PBEsol on HSE06 geometries gives Co on Ti's site in tetragonal SrTiO3 (I4/mcm) (charge +1, spin 1, about C1 symmetry) (remark: a lower, rearranged state exists; some of the distortion may be the host's own) a spin population summed over all Co atoms of 1.21 electrons, a spin population summed over all O atoms of 0.80 electrons, a spin population summed over all Sr atoms of 0.02 electrons and a spin population summed over all Ti atoms of -0.03 electrons.
PBEsol on HSE06 geometries gives Co on Ge's site in rutile GeO2 (P42/mnm) (charge -2, spin 3/2, about D2h symmetry) a spin population summed over all Co atoms of 2.55 electrons, a spin population summed over all Ge atoms of 0.03 electrons and a spin population summed over all O atoms of 0.42 electrons.
r²SCAN on HSE06 geometries gives substitutional cobalt on the silicon site (CoSi) in sinoite (disilicon dinitride oxide) (Q = -1, S = 2, ~C1) a spin population summed over all Co atoms of 2.94 electrons, a spin population summed over all N atoms of 0.73 electrons, a spin population summed over all O atoms of 0.23 electrons and a spin population summed over all Si atoms of 0.10 electrons.
r²SCAN on HSE06 geometries predicts that substitutional cobalt on the tin site (CoSn) in rutile tin dioxide (charge 0, spin 1/2, about D2h symmetry) has a spin population summed over all Co atoms of 0.90 electrons, a spin population summed over all O atoms of 0.10 electrons and a spin population summed over all Sn atoms of 0.00 electrons.